First-principles data

[GW (G0W0 from r2SCAN)] La₂Si₃O₉ in No. 176: QP weight at the VBM = 0.79, CBM quasiparticle weight Z = 0.84
[GW (G0W0 from HSE06)] Cu₂HgGeTeSe₃ in No. 8: QP weight at the VBM = 0.72, CBM quasiparticle weight Z = 0.75
[GW (G0W0 from r2SCAN)] Cu₂ZnSnSeS₃ in No. 1: QP weight at the VBM = 0.68, CBM quasiparticle weight Z = 0.74
[GW (G0W0 from r2SCAN)] Cu2ZnSiSe2S2 in Fmm2: QP weight at the VBM = 0.72, CBM quasiparticle weight Z = 0.79
[GW (G0W0 from r2SCAN)] CuInGeSe₄ in No. 82: QP weight at the VBM = 0.71, CBM quasiparticle weight Z = 0.78
[GW (G0W0 from r2SCAN)] Y₃CuGeS₇ in No. 173: QP weight at the VBM = 0.74, CBM quasiparticle weight Z = 0.79
[GW (G0W0 from r2SCAN)] stephanite (Ag₅SbS₄): QP weight at the VBM = 0.75, CBM quasiparticle weight Z = 0.78
[GW (G0W0 from HSE06)] Cu₂HgSnTeS₃ in No. 8: QP weight at the VBM = 0.72, CBM quasiparticle weight Z = 0.76